First-principles data

The etch step *OH + *OH → *O + H2O(g) (H2O forming from OH and a neighbouring OH; once the site has reacted with 2 HBr) on bare bixbyite Y2O3(111) (1.94 nm² cell) was studied in RPBE//r2SCAN+rVV10 (remark: not checked against measurements; other bonds change too; the initial surface may have a lower form), where its reaction energy (to the separated products, at the best site found) equals 2.41 eV.
Within rev-vdW-DF2, an adsorbed N atom on NiAl(100) with Al termination (the most weakly bound atom of an adsorbed layer of 10.6 N atoms/nm² (7 per cell), with the others left on the surface, most stable site) is found to have a largest displacement of a host atom (in the cell, from all its N atoms together) of 0.81 Å and a strain energy of the host lattice (in the cell, from all its N atoms together) of 3.29 eV.
A Ga atom (neighbours O at 1.82, 1.91 and 1.92 Å; H at 1.61 Å; nearest metal Ga at 2.87 Å; 1.62 Å from the defect) at an O vacancy holding one H (charge +1; as H on metal; the missing O was bonded to 2 Ga and 1 Zn; nearest metals Ga at 1.7 Å, Ga at 1.7 Å, Zn at 2.6 Å, Ga at 3.5 Å and Zn at 3.5 Å) in amorphous multicomponent oxide with In, Ga and Zn cations in a mole ratio of 2:3:1 was studied in r2SCAN ΔSCF (remark: not checked against measurements; a learned potential made the glass; includes a lasting rearrangement of the glass; without the cell's charged background, about 0.2 eV higher per unit of positive charge), where its core-level Ga 2p binding-energy shift (relative to its element's mean in the defect-free film) equals 0.23 eV.
An ordered monolayer of the thiol C11H25NS (R-SH → RS* + ½ H2, R = 11-aminoundecyl) on bare Mo(110) (4.09 molecules per nm², 2 per cell) was studied in rev-vdW-DF2 (remark: this kind of calculation missed its lab check; such changes were mostly too negative), where its change in work function on coating equals -2.45 eV.
C_O+H near the a-SiO₂/a-InGaZnO₄ interface (model 2) (1.9 Å into the amorphous InGaZnO4 from interface 1) was studied in DFT-r2SCAN (remark: one site in one model; includes a wider rearrangement of the stack; an unsure charge correction; the passivant doesn't stay bonded at the defect; its depth differs with its charge; not checked against measurements), where its binding energy (positive if bound) relative to interstitial H 5.0 Å into the amorphous InGaZnO4 (Fermi level at the VBM of amorphous InGaZnO4) equals 0.23 eV and its binding energy (positive if bound) relative to interstitial H 5.0 Å into the amorphous InGaZnO4 (Fermi level at the CBM of amorphous InGaZnO4) equals 0.23 eV.
Within PBE0-D3(BJ) on r2SCAN+rVV10 geometries, the reaction Ti-O + HBr → Ti-Br + H-O of one molecule with one Ti-O bond in amorphous TiO2 (at one 2.08 Å bond picked for a low transition state and for a low product, with the attacked Ti bonded to 5 O, and the leaving O to 2 Ti at an angle of 143° to the bond) (remark: a learned potential made the glass; the molecule falls apart with no barrier; the attacked bond doesn't fully break) is found to have a computed gap of the cell at Γ (in the product) of 3.99 eV.
Within TASK, interstitial H near the interface of HfO2 on Ge(001) (0.2 Å into the amorphous HfO2 from interface 1, the upper (001) face of Ge against HfO2, bonded to 1 O at charge +1, bonded to 1 O at charge -1) (remark: one site in one model; one charge is only metastable; includes a wider rearrangement of the stack; the H stays a proton, with its electrons on the stack's own atoms; not converged with the cell's size; the same calculation in HSE06 missed its lab check) is found to have a transition level above valence band of Ge (+1/0) of 0.96 eV.
An O atom (neighbours Ga at 1.87 Å (which has 4 O), In at 2.07 Å (5 O), In at 2.24 Å (6 O); 1.81 Å from the defect) at an O vacancy (charge +2; the missing O was bonded to 2 In and 1 Ga; nearest metals Ga at 2.1 Å, In at 2.3 Å, In at 3.2 Å, In at 3.2 Å and Zn at 4.0 Å) in InGaZnO₄ in a low-density amorphous state at 4.75 g/cm³ was studied in DFT-r2SCAN (remark: such values missed their lab check; a learned potential made the glass; includes a lasting rearrangement of the glass), where its quadrupole coupling C_Q of ¹⁷O equals 6.03 MHz and its field-gradient asymmetry η equals 0.35.
The reaction Si-C + CH3OH → Si-OCH3 + H-C of one molecule with one Si-C bond in amorphous SiOCN (hydrogen content 11 at.%, cell composition Si₄₀O₄₀N₁₈C₁₀H₁₄) (at one 1.84 Å bond picked as typical, with the attacked Si bonded to 1 O and 3 C, and the leaving C to 2 H and 2 Si at angles of 105°, 109° and 114° to the bond, in the product) was studied in r2SCAN+rVV10 (remark: the glass is a bond-switching model), where its distance from the attacked Si to the leaving C equals 3.30 Å, its distance from the attacked Si to the molecule's O equals 1.63 Å, its distance from the molecule's O to the transferred H equals 2.33 Å and its distance from the leaving C to the transferred H equals 1.09 Å.
The etch step Cl2(g) → Cl (on a further Si) + Cl (on the site's neighbour Si), with the surface's Si-Si parted, and Si-H formed (the first reaction of Cl2 near the Si-Si back bond of (*GeH)(*Si)2SiH) on H-covered Si₀.₅Ge₀.₅(100) surface (2×1, 1 H on each dimer atom) (near the site: one Si that starts bonded to Si at 2.35, Ge at 2.38, Ge at 2.40 and Ge at 2.41 Å, 1.22 nm² cell) was studied in HSE06-D3(BJ)//r2SCAN+rVV10 (remark: r2SCAN+rVV10 missed its lab check on barriers; another bond may react more easily; its electronic state is in doubt; one random arrangement of the alloy; the path was followed in a higher electronic state), where its activation barrier (from the adsorbed state) equals 0.50 eV, its transition-state energy (relative to the separated reactants) equals 0.20 eV, its reverse barrier (from an intermediate) equals 1.94 eV and its overall barrier (largest rise from any state to a later one) equals 0.50 eV.
The sodium–magnesium complex (Naᵢ–Mg_Si) in alpha-quartz SiO₂ in P3₂21, no. 154 (charge 0, spin 1/2, about C1 symmetry, nucleus: Mg with 4 O at 1.82 to 1.97 Å, part of the defect, 1.97 Å from the atom with the most spin) was studied in DFT-HSE06 (remark: the isotropic part lacks core polarization), where its principal ²⁵Mg hyperfine value (smallest in size) equals 3.50 MHz, its principal ²⁵Mg hyperfine value (middle in size) equals 3.76 MHz and its principal ²⁵Mg hyperfine value (largest in size) equals 4.07 MHz.
Within HSE06-D3(BJ)//r2SCAN+rVV10, the reaction Ga* + 3 HCl(g) + NMe3(g) → Ga vacancy holding 3 H + GaCl3(NMe3)(g) at a top Ga atom (originally bonded to 3 O) on unmodified β-Ga₂O₃(010) surface (1.37 nm² cell) (remark: not checked against measurements; the surface is metastable, as it has a lower form) is found to have an overall reaction energy per atom removed of -5.66 eV.